Computed values

According to PBEsol + SOC + Landauer transport, the bcc W Σ9 (221)[1-10] symmetrical tilt grain boundary containing B (replacing W, 1.11 solute atoms per nm²) (remark: the same calculation in r2SCAN missed its lab check on pure metals' clean boundaries; may not be converged) has a ΔRA relative to the clean boundary of 0.18 fΩ m², an AR of 2.12 fΩ m², a mean electron reflection probability of 62.3 % and a Landauer conductance per unit cross-sectional area of 0.2937 ×10¹⁵ S/m².
At the BEEF-vdW on rescaled rev-vdW-DF2 geometries level, atomic S on the ferromagnetic Ni(111) surface (2.1 S atoms/nm², most stable site) (remark: the same calculation in rev-vdW-DF2 missed its lab check on pure metals) shows a S adsorption energy E_ads referenced to gas-phase H2S minus H2 (negative values are exothermic) of -1.85 eV.
According to LAK on r²SCAN geometries, a Ga atom (bonded to 4 O; 3.16 Å from the defect) at two interstitial H from a split H2 (charge 0; as one H on metal and a hydroxyl; the metals nearest to either H are Zn at 1.6 Å, In at 2.7 Å, In at 2.8 Å, Zn at 2.8 Å and In at 3.1 Å) in amorphous In-Ga-Zn-O (In:Ga:Zn = 2:1:2) (remark: such values missed their lab check; a learned potential made the glass; the sign means little, as η is near 1) has a C_Q (e²qQ/h) of ⁷¹Ga of 18.1 MHz.
At the PBEsol ΔSCF on r²SCAN+rVV10 geometries level, a C atom (in C7H9; bonded to H and 2 C, and to Ru of the surface; C-C 1.43 to 1.45 Å, C-surface Ru 2.23 Å; one of 3 alike) of the adsorbed product of the step Ru(EtCp)2 → Ru(EtCp)* + EtCp* on Ru(0001), with a quarter layer of O in hcp hollows (2×2) (coverage 0.99 per nm²) (remark: not checked against measurements; the product may have lower forms) shows a core-level C 1s binding-energy shift (relative to C bonded to H, 2 C and Ru in gaseous Ru(EtCp)2, the lower in binding energy of 2 such, after adding the adsorbate-free surface's work function) of -0.40 eV.
According to harmonic transition-state theory on optB88-vdW//rev-vdW-DF2, CH3CH2I(ad) → CH2CH2I(ad) + H(ad) on Mo(110) with toluene precoverage 1.1 nm⁻² (slab area 1.75 × 10⁻¹⁴ cm² per cell) (remark: the same calculation in rev-vdW-DF2 missed its lab check on clean surfaces' barriers; the path may rise further; any barrier to entering the layer is left out; only an estimate, as no saddle converged; further bonds break past the saddle) has a log10 of the reactive sticking coefficient at 300 °C, neglecting site blocking by the layer of 0.0.
According to rev-vdW-DF2, the band of the Si-O stretch of OH bonded to Si (the higher in wavenumber of 2 such; one mode per cell) at the reacting site before the step O-H* + O-HfBr3* → (O)2HfBr2* + HBr (earlier: HfBr4 binds at O-H and loses Br as HBr) on amorphous SiO2 surface with 4.1 OH groups per nm² (computational cell 1.5 nm² in area) (remark: such values missed their lab check in r2SCAN+rVV10; one small patch, and a learned potential made the glass) has a vibrational frequency in the harmonic approximation of 1031 cm⁻¹.
At the r²SCAN on r²SCAN+rVV10 geometries level, a Hf atom (in C4H12HfN2; bonded to 2 N, and to 3 O of the surface) of the adsorbed product of the step Hf(NMe2)3* → Hf(NMe2)2* + NMe2* (earlier: Hf(NMe2)4 dissociates at its bond to NMe2) on bare monoclinic-phase ZrO2 (-111) substrate (surface concentration Γ = 0.75 nm⁻²) (remark: the product may have lower forms) shows a ground-state Bader charge of Hf of 2.44 e, a Bader charge on core-ionised Hf, counting the hole's positive charge of 2.48 e and a core-hole-induced increase in the adsorbate's Bader electron count (overestimates CT) of 0.49.
At the harmonic transition-state theory on RPBE//rev-vdW-DF2 level, O3* → O2* + O* on Ir(211) precovered with 1.8 CH2CHCH2/nm² (slab area 1.09 × 10⁻¹⁴ cm² per cell) (remark: no saddle, as the path falls straight to the products) shows a lg(k_rev/s⁻¹) at 300 °C, site-normalised, unit coverages of -10.6 and a log10 of the reactive sticking coefficient at 300 °C, neglecting site blocking by the layer of 0.0.
According to r²SCAN+rVV10, the reaction Ge-H* + BCl3 → Ge-Cl* + BHCl2 (ligand's swap with surface hydrogen) on Ge(100)-2×1 with both atoms of every dimer capped by a single H (slab model with a 1.28 nm² lateral cell) (remark: not checked against measurements) has an E_a from the adsorbed state of 0.47 eV, an apparent barrier referenced to separated reactants of 0.17 eV, an E_a,rev (from adsorbed products) of 0.53 eV and an overall reaction barrier, maximum energy rise from any state to a subsequent state, including product desorption of 0.47 eV.
According to LAK on r²SCAN geometries, an O atom (bonded to 1 In and 2 Ga; to 2 In and 1 Ga without the defect; 3.24 Å from the defect) at interstitial H (charge +1; as a hydroxyl; nearest metals Ga at 2.5 Å, In at 2.6 Å, Ga at 2.6 Å, Ga at 2.7 Å and In at 2.8 Å) in amorphous In-Ga oxide (In:Ga = 1:1) (remark: such values missed their lab check; a learned potential made the glass; includes a lasting rearrangement of the glass) has an electric quadrupole coupling constant C_Q of the O-17 nucleus of 4.74 MHz.
At the TASK level, an O vacancy near the a-Al2O3/ZnO(11-20) interface (d = 5.3 Å from interface 2 into a-Al2O3, local coordination 3 × Al) (remark: one site in one model; a metastable level in HSE06; the same calculation in HSE06 missed its lab check) shows a thermodynamic charge transition level ε(+1/0) referenced to the ZnO valence band maximum of 1.94 eV.
According to rev-vdW-DF2//r²SCAN+rVV10, the etch reaction CaF2(s) + PMe3(g) → CaF2(PMe3)(g) of periodic bulk crystal of CaF2 (Fm-3m) (remark: only r2SCAN+rVV10 has a lab check's verdict) has a ΔE_overall per atom removed of 3.34 eV.